Computed values

Task: estimate the SevenNet-0 (machine-learned potential) result for Ru2PtCoAl2 (P4mm).
Answer: GH 43.07 GPa, polycrystalline Young's modulus (Hill) 120.5 GPa, elastic modulus C11 221.0 GPa, elastic modulus C12 179.3 GPa, elastic modulus C13 186.2 GPa and elastic modulus C33 238.4 GPa

Q: What does GGA-PBE give for CoNiSi4 (R-3m) (-2.4% (11-20) biaxial strain, out-of-plane dimension fixed)?
A: The mean NN distance is 2.257 Å, the shortest Si nearest-neighbour distance is 2.224 Å and the distance from silicon to the furthest atom in its first coordination sphere is 2.661 Å.